Al2ZnGeN4 (space group I-42m, No. 121) by ensemble Monte Carlo (on r2SCAN's valleys corrected by HSE06) => percentage fall in electron velocity from its maximum on doubling the field 14 %, maximum of the electron velocity–field curve 2.47 10⁷ cm/s, field required for 90% of maximum electron velocity 160 kV/cm, electron mobility parallel to the electric field (Monte Carlo) 1200 cm² V⁻¹ s⁻¹, average electron energy at 100 kV/cm 0.084 eV, average electron velocity over the first 50 nm at 100 kV/cm 1.81 10⁷ cm/s
Al2AgLi2 (space group R-3m, No. 166) by r²SCAN => V/N 15 Å3/atom
(110)-oriented thorium monoselenide surface (space group P4/nmm, No. 129) by r²SCAN => workfunction 2.3 eV
CdMnAl4S8 (space group P-4), temperature: 300, mass of: Cd, mass: 65.4 by Boltzmann equation in r2SCAN+rVV10, with Cd's mass set to 65.4 => mean fractional linewidth ⟨Γ/ω⟩ at T = 300 K from the phonon BTE (r2SCAN, one element assigned a different mass) 0.90 %, share of κ_lat due to interband phonon tunnelling at 300 K (r2SCAN, Boltzmann equation, mass substitution on one element) 2.00 %, four-phonon contribution to the total scattering rate of heat-carrying phonons at 300 K with one element's mass modified (BTE, r2SCAN) 10.0 %, κ-weighted median phonon MFP at 300 K with mass substitution on one element (Boltzmann transport, r2SCAN meta-GGA) 114.6 nm
half-Heusler SnRhTa by r²SCAN => κ_lat along the a axis at 300 K from the phonon Boltzmann equation in r2SCAN 19.14 W m⁻¹ K⁻¹, lattice contribution to the thermal conductivity along b at 300 K (Boltzmann transport, r2SCAN meta-GGA) 19.14 W m⁻¹ K⁻¹, κL,c(300 K) from DFT (r2SCAN) + phonon BTE 19.14 W m⁻¹ K⁻¹, phonon mean free path at 50% cumulative lattice thermal conductivity at 300 K (BTE, r2SCAN) 59.0 nm, isotropic average of the lattice thermal conductivity tensor at 300 K without isotopic disorder (phonon Boltzmann equation, r2SCAN meta-GGA) 19.50 W m⁻¹ K⁻¹, fractional four-phonon contribution to the inverse lifetime of heat-carrying phonons at 300 K from Boltzmann transport theory at the r2SCAN level 3.1 %
defect chalcopyrite In2HgTe4 by r2SCAN+rVV10 (remark: without LO-TO splitting) => maximum zone-center phonon frequency (no LO-TO splitting) 178 cm-1
Ca4Zr3O10 (space group Pbca), (010) surface by r²SCAN => surface energy per unit area 1.3 J/m²
Ni2FeSbO6 (space group R3) by r²SCAN => phonon mean free path at 50% cumulative lattice thermal conductivity at 300 K (BTE, r2SCAN) 72.1 nm, fractional four-phonon contribution to the inverse lifetime of heat-carrying phonons at 300 K from Boltzmann transport theory at the r2SCAN level 3.4 %